DFT results

Formula, System, Theory, Remark, Result
(101) surface of α-cristobalite SiO2 with 4.9 Q³ silanols/nm², "band of the O-H stretch of hydrogen-bonded OH bonded to Ge (mixed with the O-H stretch of hydrogen-bonded OH bonded to Si; the lower in wavenumber of 2 such; one mode per cell) at the reacting site before the step Ge-O-H* + HfCl4 → Ge-O-HfCl3* + HCl (earlier: GeCl4 binds at O-H and loses Cl as HCl, then H2O replaces the grafted group's Cl with OH, releasing HCl (three times)), 1.6 nm² supercell", r2SCAN+rVV10, not checked against measurements, IR intensity per cell with the field normal to the surface 11 km/mol
β-Si3N4(0001) with 6.0 OH/nm² and 6.0 NH/nm², "band of the bend of OH bonded to Si (mixed with the antisymmetric Si-N stretch of NH bonded to two Si; Si-O stretch of OH bonded to Si; 9 modes per cell), 1.5 nm² supercell", r2SCAN+rVV10, not checked against measurements, IR intensity per cell with the field normal to the surface 250 km/mol
"Si(100)-(2×1), with one NH2 and one H on each dimer, and every NH2 on the same side of the row", "band of the umbrella of CH3 bonded to C (mixed with the wag of CH2 bonded to C and N; 3 modes per cell) at the reacting site after the step N-H* + Hf(NEtMe)4 → N-Hf(NEtMe)3* + HNEtMe, 1.2 nm² cell", r2SCAN+rVV10, not checked against measurements; the product may have lower forms, IR intensity per cell with the field normal to the surface 9.9 km/mol
a-InGaZnO4 surface at a coverage of 6.9 OH/nm², "band of the bend of OH bonded to Ga and In (the lower in wavenumber of 2 such; one mode per cell) at the reacting site after the step O-Si(SiCl3)Cl2* + H2O → O-Si(SiCl3)Cl(OH)* + HCl (earlier: Si2Cl6 binds at O-H and loses Cl as HCl; SiCl3 = trichlorosilyl), 1.2 nm² supercell", r2SCAN+rVV10, "not checked against measurements; one small patch, and a learned potential made the glass; the product may have lower forms", IR intensity per cell with the field normal to the surface 43 km/mol
a-Al2O3 surface at a coverage of 7.2 OH/nm², "band of the bend of OH bonded to two Al (the 2nd highest in wavenumber of 4 such; one mode per cell) at the reacting site after the step O-H* + HfCl4 → O-HfCl3* + HCl, 1.1 nm² supercell", GGA-PBEsol, "not checked against measurements; one small patch, and a learned potential made the glass; other bonds also changed, which the equation doesn't show; the product may have lower forms; rough, from few k-points", IR intensity per cell summed over both in-plane directions 580 km/mol
bare Ru(0001), "band of the in-plane vibration of H bonded to three Ru (the lower in wavenumber of 2 such; 3 modes per cell) at the reacting site after the step SiH3* → SiH2* + H* (earlier: SiH4 dissociates at its bond to H), 1.0 nm² cell", GGA-PBEsol, "not checked against measurements; other bonds also changed, which the equation doesn't show; the product may have lower forms", IR intensity per cell with the field normal to the surface 0.0 km/mol